Simulation summary

Calculations on an O atom (bonded to 3 Hf at 2.01 to 2.22 Å; 2.3 Å from the defect's centre; 2.3 Å into the amorphous HfO2 from the interface) at an O vacancy with added H (charge -1; 1.5 Å into the amorphous HfO2 from the interface) in a stack of non-crystalline HfO2 layer over a non-crystalline SiO2 underlayer with HSE06 ΔSCF (remark: atoms' shifts narrowly missed their lab check; one small model of the interface) yield an O 1s binding energy shift relative to the average inside the defect-free amorphous HfO2 of 0.37 eV.
Calculations on an O atom (bonded to 2 Si at 1.63 to 1.64 Å with an angle of 166°; 2.8 Å from the defect's centre; 2.8 Å into the amorphous SiO2 from the Si/SiO2 interface at the channel's upper face) at interstitial H (charge 0; spin moment 1 μB; 1.3 Å into the amorphous SiO2 from the Si/SiO2 interface at the channel's upper face) in a stack of ZrO2/SiO2 on a (001)-oriented silicon substrate with HSE06 ΔSCF (remark: atoms' shifts narrowly missed their lab check; one small model of the interface; the mean of any spin-split line) yield an O 1s core-level shift (CLS) referenced to the mean binding energy within the a-SiO2 on the channel's upper side in the absence of the defect of -0.04 eV.
Calculations on an O atom (bonded to 2 Si at 1.62 Å with an angle of 132°; 3.2 Å from the defect's centre; 4.8 Å into the amorphous SiO2 from the other interface) at interstitial H (charge -1; 3.8 Å into the amorphous SiO2 from the interface) in a stack of SiO2 on (001) silicon (model 2) with PBEsol ΔSCF on HSE06 geometries (remark: atoms' shifts narrowly missed their lab check; one small model of the interface) yield an O 1s binding energy shift relative to the average inside the defect-free amorphous SiO2 of -0.51 eV, an initial-state O 1s CLS vs. the mean line of the defect-free a-SiO2 interior of -0.50 eV and a final-state contribution to the O 1s core-level shift relative to the mean line inside defect-free amorphous SiO2 of -0.01 eV.
With HSE06 ΔSCF on HSE06+D3(BJ) geometries, we obtain for an O atom (bonded to 1 S at 1.51 Å and 1 Al at 1.94 Å with an angle of 146°; 0.0 Å from the defect's centre; 0.1 Å into the amorphous Al2O3 from the interface) at an O dangling bond (backed by two Al) (charge +1; 0.1 Å into the amorphous Al2O3 from the interface) in a stack of amorphous Al2O3 on monolayer MoS2 (remark: atoms' shifts narrowly missed their lab check; one small model of the interface; includes a wider rearrangement of the stack; atoms move off their sites; the defect has rebonded away from its first site) an O 1s binding energy shift relative to the average inside the defect-free amorphous Al2O3 of 1.12 eV.
Calculations on an O atom (bonded to 3 Al at 1.83 Å; 2.5 Å from the defect's centre; 5.0 Å into the amorphous Al2O3 from the interface) at an O vacancy with added N (charge -1; 5.3 Å into the amorphous Al2O3 from the interface) in a stack of non-crystalline Al2O3 layer over a non-crystalline InGaZn4O7 underlayer with PBEsol ΔSCF on HSE06 geometries (remark: atoms' shifts narrowly missed their lab check; one small model of the interface) yield an O 1s chemical shift relative to the same atom in the absence of the defect of -1.13 eV, a ΔEB^initial(O 1s) vs. the same atom without the defect of -1.05 eV and an O 1s chemical shift due to final-state effects, relative to the same atom in the defect-free system of -0.08 eV.
Calculations on an O atom (in a molecule with no bond to the surface; bonded to C; one of 3 alike) of intact adsorbed tricarbonyl(2,3-dimethylbutadiene)ruthenium on amorphous Al2O3 with 7.2 OH per nm² (coverage 0.90 per nm²) with PBEsol ΔSCF on r²SCAN+rVV10 geometries (remark: not checked against measurements; one small patch, and a learned potential made the glass; the surface is metastable, as it has a lower form) yield a core-level O 1s binding-energy shift (relative to O bonded to C in gaseous Ru(dmbd)(CO)3) of -0.22 eV.
With HSE06 ΔSCF on r²SCAN geometries, we obtain for a Mg–Mg defect pair (Mg_In–Mg_In) in bixbyite In2O3 (charge 0, on the In site with 6 O at 2.13 to 2.23 Å, atom: O with 1 O at 1.52 Å, 1 Mg at 2.06 Å and 2 In at 2.38 to 2.39 Å, 2.1 Å from the defect) (remark: such values missed their lab check) an O 1s core-level shift relative to the perfect crystal of 2.20 eV.
With RPBE ΔSCF on r²SCAN+rVV10 geometries, we obtain for an O atom (bonded to C, and to Ru of the surface; one of 2 alike) of intact adsorbed dicobalt hexacarbonyl tert-butylacetylene on bare RuAl(110) (coverage 1.00 per nm²) (remark: not checked against measurements; partly dissociated, with a bond stretched by over 18%; at best metastable, as a reacted form is lower) a ΔEB(O 1s) + Φ(adsorbate-free surface), relative to gaseous Co2(CO)6(HC≡CtBu), O bonded to C of -3.92 eV.
Calculations on an O atom (bonded to 3 Hf at 2.01 to 2.22 Å; 2.5 Å from the defect's centre; 4.9 Å into the monoclinic HfO2(001) from the electrode's outer plane) at F on O's site (2.7 Å into the monoclinic HfO2(001) from the electrode's outer plane) in a stack of monoclinic HfO2(001) between Ti3AlC(001) electrodes with PBEsol ΔSCF on r²SCAN geometries (remark: atoms' shifts narrowly missed their lab check; one small model of the interface; atoms move off their sites; the stack's own moments are left out; the shift's zero is unsure by a few tenths of an eV) yield an O 1s BE shift (zero at the mean line of defect-free monoclinic HfO2(001), 3–5.5 Å from the metal) of -0.38 eV, an O 1s binding energy shift due to initial-state effects, taking as reference the mean line 3 to 5.5 Å from the metal in the defect-free monoclinic HfO2(001) film of -0.44 eV and a final-state contribution to the O 1s core-level shift relative to the average line 3 to 5.5 Å from the metal in defect-free monoclinic HfO2(001) of 0.06 eV.
Calculations on an O atom (neighbours Zn at 1.99 Å (which has 4 O), In at 2.15 Å (5 O), In at 2.15 Å (5 O), In at 2.17 Å (6 O); 2.56 Å from the defect) at an O vacancy (charge 0; the missing O was bonded to 4 In; nearest metals In at 1.8 Å, In at 2.1 Å, In at 2.4 Å, In at 2.6 Å and In at 3.8 Å) in amorphous In-Ga-Zn-O (In:Ga:Zn = 3:1:1) with LAK ΔSCF on r²SCAN geometries (remark: not checked against measurements; a learned potential made the glass) yield a ΔEB(O 1s) with respect to the pristine-film O average of 0.08 eV.
With r²SCAN ΔSCF on r²SCAN+rVV10 geometries, we obtain for an O atom (bonded to H and C, and to Ir of the surface; donating an H bond to O) of intact adsorbed tBuOH on Ir(111), with a quarter layer of O in fcc hollows (2×2) (coverage 0.98 per nm²) (remark: not checked against measurements) a core-level O 1s binding-energy shift (relative to O bonded to H and C in gaseous tBuOH, after adding the adsorbate-free surface's work function) of -0.30 eV, an initial-state part of the O 1s shift (relative to O bonded to H and C in gaseous tBuOH, after adding the adsorbate-free surface's work function) of 2.65 eV and a final-state (screening) part of the O 1s shift (relative to O bonded to H and C in gaseous tBuOH, after adding the adsorbate-free surface's work function) of -2.95 eV.
With r²SCAN ΔSCF on r²SCAN+rVV10 geometries, we obtain for an O atom (in C3MnO3; bonded to C; one of 3 alike) of the adsorbed product of the step O-H* + Mn(MeCp)(CO)3 → O-Mn(CO)3* + MeCpH on silanol-terminated SiO2 (α-cristobalite, (101) face) with 4.9 single ≡Si–OH sites per nm² (at a coverage of 0.61/nm²) (remark: not checked against measurements; the product may have lower forms) a core-level O 1s binding-energy shift (relative to O bonded to C in gaseous Mn(MeCp)(CO)3) of 0.24 eV, an initial-state part of the O 1s shift (relative to O bonded to C in gaseous Mn(MeCp)(CO)3) of 0.72 eV and a final-state (screening) part of the O 1s shift (relative to O bonded to C in gaseous Mn(MeCp)(CO)3) of -0.48 eV.
Calculations on an O atom (neighbours Ga at 1.83 Å (which has 4 O), Zn at 1.90 Å (4 O), Zn at 2.08 Å (4 O); 2.6 Å from the defect) at an O vacancy with one H 2.5 Å away (charge -1; as H on metal; the missing O was bonded to 1 Ga and 2 Zn; the metals nearest to the vacant site are Zn at 1.3 Å, Ga at 1.7 Å, Ga at 2.8 Å, Zn at 2.9 Å and Zn at 3.4 Å) in amorphous In-Ga-Zn oxide (In:Ga:Zn = 1:3:6) with HSE06 ΔSCF on r²SCAN geometries (remark: not checked against measurements; a learned potential made the glass; metals trap two of the electrons, and in HSE06 such forms are almost never as stable as charge +1; without the cell's charged background, about 0.2 eV higher per unit of positive charge) yield a ΔEB(O 1s) with respect to the pristine-film O average of -0.53 eV.
With HSE06 ΔSCF, we obtain for an O atom (bonded to 3 Al at 1.76 to 1.90 Å; 2.6 Å from the defect's centre; 3.0 Å into the amorphous Al2O3 from the interface) at interstitial H (charge -1; 3.1 Å into the amorphous Al2O3 from the interface) in a stack of non-crystalline ZrO2 layer over a non-crystalline Al2O3 underlayer (remark: atoms' shifts narrowly missed their lab check; one small model of the interface; includes a wider rearrangement of the stack) an O 1s chemical shift relative to the same atom in the absence of the defect of -0.67 eV.
Calculations on a Li–Al defect pair (Li_Ga–Al_Ga) in β-Ga2O3 (C2/m, No. 12) (charge -2, on the Ga site with 6 O at 1.94 to 2.07 Å, atom: O with 1 Ga at 1.79 Å, 1 Al at 1.80 Å and 1 Li at 2.03 Å, 1.8 Å from the defect) with r²SCAN ΔSCF (remark: such values missed their lab check) yield an O 1s XPS chemical shift vs. the equivalent site in the defect-free crystal of -1.72 eV, an O 1s binding energy minus its site-averaged value in the defect-free lattice of -1.94 eV, an initial-state component of the oxygen 1s XPS chemical shift, referenced to the same crystallographic site in the defect-free host of -1.98 eV and a final-state term of the O 1s CLS (referenced to the equivalent site in the defect-free bulk) of 0.26 eV.
With HSE06 ΔSCF on r²SCAN geometries, we obtain for an O atom (neighbours Ga at 1.78 Å (which has 5 O), Ga at 1.78 Å (4 O); 3.88 Å from the defect) at an O vacancy (charge 0; the missing O was bonded to 2 In and 2 Ga; nearest metals Ga at 1.0 Å, Ga at 2.2 Å, In at 2.2 Å, In at 2.8 Å and Ga at 3.2 Å) in amorphous In-Ga oxide (In:Ga = 1:5) (remark: not checked against measurements; a learned potential made the glass) a ΔEB(O 1s) with respect to the pristine-film O average of -0.82 eV.
Calculations on the O atom (of those within 4 Å) whose 1s level changes most at an O vacancy (charge 0) in amorphous In-Ga-Zn-O (In:Ga:Zn = 4:1:1) with HSE06 ΔSCF on r²SCAN geometries (remark: not checked against measurements; a learned potential made the glass; some sites may ionize in a larger cell; some sites aren't minima in HSE06; some sites include a lasting rearrangement of the glass) yield an average O 1s binding energy shift of the 3 O atoms coordinated by 3 In, with respect to the O average in the defect-free film of -0.34 eV, an average O 1s BE shift for the 3 sites with 3 In and 1 Zn nearest neighbors (vs. the O mean in the defect-free film) of 0.04 eV and an average O 1s binding energy shift of the 6 O atoms coordinated by 4 In, with respect to the O average in the defect-free film of -0.04 eV.
Calculations on the O atom (of those within 4 Å) whose 1s level changes most at an O vacancy holding one H (charge +1) in amorphous In-Zn oxide (In:Zn = 2:1) with LAK ΔSCF on r²SCAN geometries (remark: not checked against measurements; a learned potential made the glass; without the cell's charged background, about 0.2 eV higher per unit of positive charge; some sites aren't minima in HSE06; some sites include a lasting rearrangement of the glass) yield a mean O 1s binding energy of 24 sites minus that of all O atoms in the defect-free film of 0.18 eV, an O 1s core-level binding energy shift relative to the O average in the defect-free film (minimum over 24 sites) of -0.54 eV, an O 1s chemical shift with respect to the average O 1s binding energy in the defect-free film, highest of 24 sites of 0.73 eV, an average O 1s binding energy shift of the 6 O atoms coordinated by 3 In, with respect to the O average in the defect-free film of -0.02 eV, an average O 1s BE shift for the 6 sites with 3 In and 1 Zn nearest neighbors (vs. the O mean in the defect-free film) of 0.37 eV and an average O 1s binding energy shift of the 7 O atoms coordinated by 4 In, with respect to the O average in the defect-free film of 0.35 eV.
Calculations on an O atom (neighbours In at 2.08 Å (which has 3 O), In at 2.12 Å (5 O), In at 2.26 Å (5 O), In at 2.52 Å (6 O); 2.87 Å from the defect) at an O vacancy (charge 0; the missing O was bonded to 4 In; nearest metals In at 1.4 Å, In at 2.1 Å, In at 2.2 Å, In at 2.5 Å and In at 3.8 Å) in amorphous In-Ga-Zn-O (In:Ga:Zn = 10:1:1) with HSE06 ΔSCF on r²SCAN geometries (remark: not checked against measurements; a learned potential made the glass; it may ionize in a larger cell) yield a ΔEB(O 1s) with respect to the pristine-film O average of -0.42 eV.
With r²SCAN ΔSCF on HSE06 geometries, we obtain for an O atom (bonded to 2 Al at 1.78 to 1.82 Å and 1 Zn at 1.88 Å; bonded to the added Al; 1.2 Å into the amorphous HfO2 from the interface) at an O vacancy with 2 Al in place of 2 Hf beside it (charge 0; 1.1 Å into the amorphous HfO2 from the interface) in a stack of non-crystalline HfO2 layer over a non-crystalline In3GaZn2O8 underlayer (remark: atoms' shifts narrowly missed their lab check; one small model of the interface; includes a wider rearrangement of the stack; atoms move off their sites) an O 1s chemical shift relative to the same atom in the absence of the defect of -0.11 eV.
Calculations on an O atom (neighbours Zn at 1.95 Å (which has 4 O), In at 2.11 Å (6 O), In at 2.14 Å (6 O); 3.74 Å from the defect) at an O vacancy with one H 2.7 Å away (charge -1; as H on metal; the missing O was bonded to 4 Zn; the metals nearest to the vacant site are Zn at 1.6 Å, Zn at 1.7 Å, Zn at 1.7 Å, Zn at 2.8 Å and Zn at 3.1 Å) in non-crystalline In-Zn oxide of metal composition In:Zn = 1:5 with r²SCAN ΔSCF (remark: not checked against measurements; a learned potential made the glass; metals trap two of the electrons, and in HSE06 such forms are almost never as stable as charge +1; without the cell's charged background, about 0.2 eV higher per unit of positive charge) yield a ΔEB(O 1s) with respect to the pristine-film O average of -0.56 eV.
Calculations on an O atom (neighbours Ga at 1.97 Å (which has 6 O), In at 2.06 Å (5 O), In at 2.22 Å (6 O), Ga at 2.30 Å (5 O); 2.05 Å from the defect) at an O vacancy (charge +2; the missing O was bonded to 2 In and 1 Ga; nearest metals In at 2.2 Å, In at 2.2 Å, Ga at 2.9 Å, In at 3.1 Å and Ga at 3.2 Å) in non-crystalline In-Ga oxide of metal composition In:Ga = 2:1 with r²SCAN ΔSCF (remark: not checked against measurements; a learned potential made the glass; without the cell's charged background, about 0.2 eV higher per unit of positive charge) yield a ΔEB(O 1s) with respect to the pristine-film O average of -0.03 eV.
With HSE06 ΔSCF on r²SCAN geometries, we obtain for the O atom (of those within 4 Å) whose 1s level changes most at an O vacancy (charge 0) in amorphous In-Ga-Zn-O (In:Ga:Zn = 5:1:6) (remark: not checked against measurements; a learned potential made the glass; some sites may ionize in a larger cell; some sites include a lasting rearrangement of the glass) a mean O 1s binding energy of 26 sites minus that of all O atoms in the defect-free film of 0.12 eV, an O 1s core-level binding energy shift relative to the O average in the defect-free film (minimum over 26 sites) of -1.34 eV, an O 1s chemical shift with respect to the average O 1s binding energy in the defect-free film, highest of 26 sites of 0.91 eV, a site-to-site variation (1σ) in the O 1s core-level shift across 26 sites of 0.47 eV, an average O 1s BE shift for the 3 sites with 1 Ga and 3 Zn nearest neighbors (vs. the O mean in the defect-free film) of 0.44 eV and an average O 1s chemical shift for oxygen bonded to 2 In, 1 Ga and 1 Zn (3 sites, relative to the mean oxygen binding energy in the defect-free film) of 0.38 eV.
With HSE06 ΔSCF on r²SCAN+rVV10 geometries, we obtain for an O atom (bonded to Mo) of intact adsorbed MoO2Cl2 on clean Y2O3(111) (bixbyite, space group Ia-3) (at a coverage of 0.52/nm²) (remark: not checked against measurements; partly dissociated, with a bond stretched by over 18%; at best metastable, as a reacted form is lower; less sure, as electrons probably drifted into a level that the hole pulls down) an O 1s binding energy shift relative to O bonded to Mo in gas-phase MoO2Cl2 of -2.16 eV.
With HSE06 ΔSCF on r²SCAN+rVV10 geometries, we obtain for an O atom (bonded to H and C, and to Ti of the surface) of intact adsorbed EtOH on bare, unpassivated (101) surface of the anatase polymorph of TiO2 (at a coverage of 0.86/nm²) (remark: not checked against measurements) an O 1s core-level binding-energy shift from O bonded to H and C in ethanol vapor of 0.16 eV.
With r²SCAN ΔSCF, we obtain for the O atom (of those within 4 Å) whose 1s level changes most at interstitial H (charge -1) in non-crystalline In-Zn oxide of metal composition In:Zn = 1:1 (remark: not checked against measurements; a learned potential made the glass; without the cell's charged background, about 0.2 eV higher per unit of positive charge; some sites may ionize in a larger cell; some sites aren't minima in HSE06; some sites include a lasting rearrangement of the glass; most sites probably have a lower form) a mean O 1s binding energy of 29 sites minus that of all O atoms in the defect-free film of -0.35 eV, an O 1s core-level binding energy shift relative to the O average in the defect-free film (minimum over 29 sites) of -1.09 eV, an O 1s chemical shift with respect to the average O 1s binding energy in the defect-free film, highest of 29 sites of 0.35 eV, an average O 1s BE shift for the 4 sites with 2 In and 1 Zn nearest neighbors (vs. the O mean in the defect-free film) of -0.54 eV, an average O 1s BE shift for the 5 sites with 2 In and 2 Zn nearest neighbors (vs. the O mean in the defect-free film) of -0.30 eV and an average O 1s binding energy shift of the 6 O atoms coordinated by 3 In, with respect to the O average in the defect-free film of -0.57 eV.
Calculations on an O atom (neighbours Ga at 1.84 Å (which has 3 O), Ga at 1.90 Å (4 O), Zn at 1.96 Å (4 O); 2.84 Å from the defect) at an O vacancy holding one H (charge +1; as H on metal; the missing O was bonded to 1 Ga and 3 Zn; nearest metals Ga at 1.9 Å, Zn at 2.1 Å, Zn at 2.7 Å, Ga at 2.8 Å and Zn at 3.1 Å) in non-crystalline Ga-Zn oxide of metal composition Ga:Zn = 1:1 with r²SCAN ΔSCF (remark: not checked against measurements; a learned potential made the glass; without the cell's charged background, about 0.2 eV higher per unit of positive charge) yield a ΔEB(O 1s) with respect to the pristine-film O average of 0.17 eV.
Calculations on an O atom (in Br2HOSn; bonded to H and Sn, and to Ga of the surface) of the adsorbed product of the step O-SnBr3* + H2O → O-SnBr2(OH)* + HBr (earlier: SnBr4 binds at O-H and loses Br as HBr) on amorphous InGaZnO4 with 6.9 OH per nm² (coverage 0.86 per nm²) with r²SCAN ΔSCF on r²SCAN+rVV10 geometries (remark: not checked against measurements; one small patch, and a learned potential made the glass; the surface is metastable, as it has a lower form; the product may have lower forms) yield an O 1s CLS relative to O coordinated to 2 H in an isolated H2O molecule of -2.90 eV, a ΔBE_initial(O 1s) vs. O bonded to 2 H in H2O(g) of 0.27 eV and a final-state contribution to the O 1s core-level shift relative to O bonded to 2 H in gas-phase H2O of -3.17 eV.
With r²SCAN ΔSCF, we obtain for a random atom in amorphous In-Ga-Zn-O (In:Ga:Zn = 1:4:1) (without defects) (remark: not checked against measurements; a learned potential made the glass) an O 1s chemical shift with respect to the average O 1s binding energy in the defect-free film, highest of 64 sites of 1.09 eV, a site-to-site variation (1σ) in the O 1s core-level shift across 64 sites of 0.43 eV, an average O 1s BE shift for the 12 sites with 2 Ga and 1 Zn nearest neighbors (vs. the O mean in the defect-free film) of -0.02 eV, an average O 1s binding energy shift of the 14 O atoms coordinated by 3 Ga, with respect to the O average in the defect-free film of 0.07 eV, an average O 1s BE shift for the 3 sites with 3 Ga and 1 Zn nearest neighbors (vs. the O mean in the defect-free film) of 0.21 eV and an average O 1s BE shift for the 15 sites with 1 In and 2 Ga nearest neighbors (vs. the O mean in the defect-free film) of -0.11 eV.
Calculations on a surface O atom (bonded to 4 La; 1.1 Å below the adsorbate-free surface's top heavy atom) beside reacted SiH2I2 (split into H2ISi (on La and O) and I (on La)) on La2O3(0001) (hexagonal phase, clean surface) (at a coverage of 0.83/nm²) with HSE06 ΔSCF on r²SCAN+rVV10 geometries (remark: its lab check passed, but had no case like this; the substrate's O line converged slowly; other products may be lower; a little less sure, as it converged slowly) yield an oxygen 1s core-electron binding energy shift (ΔCEBE) from the same level in the substrate of -0.29 eV.
Calculations on an O atom (neighbours Zn at 2.04 Å (which has 4 O), In at 2.19 Å (5 O), In at 2.22 Å (5 O), Zn at 2.27 Å (4 O); 3.88 Å from the defect) at interstitial H (charge -1; as H on metal; nearest metals In at 1.9 Å, In at 2.0 Å, In at 3.0 Å, Zn at 3.5 Å and Zn at 3.6 Å) in amorphous In-Ga-Zn-O (In:Ga:Zn = 2:1:3) with LAK ΔSCF on r²SCAN geometries (remark: not checked against measurements; a learned potential made the glass; usually not the lowest form at this charge; includes a lasting rearrangement of the glass; without the cell's charged background, about 0.2 eV higher per unit of positive charge) yield a ΔEB(O 1s) with respect to the pristine-film O average of 0.20 eV.
Calculations on an O atom (neighbours Ga at 1.83 Å (which has 4 O), Zn at 1.94 Å (4 O), In at 2.11 Å (5 O); 3.02 Å from the defect) at an O vacancy (charge +2; the missing O was bonded to 1 In, 2 Ga and 1 Zn; nearest metals Ga at 2.1 Å, Ga at 2.3 Å, In at 2.7 Å, Ga at 3.0 Å and Zn at 3.0 Å) in amorphous In-Ga-Zn-O (In:Ga:Zn = 2:1:1) with r²SCAN ΔSCF (remark: not checked against measurements; a learned potential made the glass; includes a lasting rearrangement of the glass; without the cell's charged background, about 0.2 eV higher per unit of positive charge) yield a ΔEB(O 1s) with respect to the pristine-film O average of 0.36 eV.